Crystal  Symmetry  System  Method  Remark  Lowest optical phonon at the zone centre (negative if imaginary) [cm⁻¹]
Ti3NbSiC2  No. 63  -  GGA-PBEsol  -  110.2
Cd-Pt-Au compound Cd3PtAu2  No. 123  -  r²SCAN  -  42.80
strontium cobalt bismuth oxide (Sr3CoBi2O9)  No. 164  -  GGA-PBEsol  -  -164.7
Co-Ag-Au compound Co3AgAu3  No. 107  -  PET-OMat-S (machine-learned potential)  -  44.17
Al2STe2  No. 44  -  PET-OMAD-S (machine-learned potential)  -  72.74
In5GaP3As3  No. 8  -  MACE-MPA-0 (machine-learned potential)  -  47.63
vanadium cobalt silicide (VCoSi)  No. 216  -  SevenNet-l3i5 (machine-learned potential)  -  255.5
Pu  No. 70  (010)-plane biaxial strain: +2.4%  GGA-PBEsol  -  137.2
Hf-Fe-In compound HfFe2In  No. 123  -  DFT-LDA  -  117.2
Ca-Cd-Al compound Ca5Cd4Al  No. 123  -  GGA-PBEsol  -  46.74
lanthanum cobalt germanide (LaCo2Ge2)  No. 139  -  r²SCAN  -  128.5
Ti2Ge3  C2/m  -  PET-OMat-S (machine-learned potential)  -  87.12
Sc2GaZn  Fm-3m  -  GGA-PBEsol  -  148.0
Ba-Li-Y compound BaLi4Y4  No. 139  -  SevenNet-0 (machine-learned potential)  -  -56.29
SrSi2-type BaSi2  -  -  r²SCAN  -  58.57
Ta-W-Co-Al compound TaWCoAl6  No. 3  -  PET-OMat-S (machine-learned potential)  -  -79.14
Y-Sc-In compound YScIn6  No. 123  -  PET-MAD-S 1.6 (machine-learned potential)  -  62.82
barium gold hafnium sulfide (Ba2Au2HfS5)  No. 12  -  PET-MAD-S 1.6 (machine-learned potential)  -  18.97
lithium ruthenium lead oxide (LiRuPb2O6)  No. 87  -  MACE-MPA-0 (machine-learned potential)  doubtful: it relaxed to a cell whose proportions differ from the given one's by over 8%  -109.3
LaAgOSe  No. 129  -  SevenNet-l3i5 (machine-learned potential)  -  37.08
La4PtPS2  No. 10  -  PET-OMat-S (machine-learned potential)  -  64.03
Sc4PtNi2Al  R-3m  -  MACE-MPA-0 (machine-learned potential)  -  34.71
Pt2PdNi3  P2/m  -  MACE-MPA-0 (machine-learned potential)  -  66.18
Mo-Ni compound MoNi5  No. 65  -  SevenNet-0 (machine-learned potential)  -  164.7